Computed values

trigonal ZrY2N3 (space group P-3m1, No. 164)
functional: PET-OMAD-S (machine-learned potential)
remark: without LO-TO splitting
ω_max(Γ): 509 cm^-1

rhombohedral SnCu2Br6 (space group R-3, No. 148), P = 8 GPa
functional: HSE06+D3
remark: without LO-TO splitting
ω_max(Γ): 239 cm^-1

triclinic Al2BeTe3Se (space group P1, No. 1), [100] axis strained uniaxially by +1.5%
functional: r2SCAN
remark: without LO-TO splitting
ω_max(Γ): 452 cm^-1

cubic IrPS (space group P2_13, No. 198), +3.6% [001] uniaxial strain, lateral dimensions fixed
functional: r2SCAN
remark: without LO-TO splitting
ω_max(Γ): 459 cm^-1

trigonal Nb4CSb2P (space group P-3m1, No. 164)
functional: PET-OMat-S (machine-learned potential)
remark: without LO-TO splitting
ω_max(Γ): 518 cm^-1

ScBrI2 (space group P21/m)
functional: r2SCAN+D3(BJ)
remark: without LO-TO splitting
ω_max(Γ): 255 cm^-1

CaCu2Sn2 (space group C2/m), -0.5% uniaxial strain along [001]
functional: PBEsol
remark: without LO-TO splitting
ω_max(Γ): 224 cm^-1

monoclinic Bi2Te5 (space group C2/m, No. 12)
functional: LDA
remark: without LO-TO splitting
ω_max(Γ): 135 cm^-1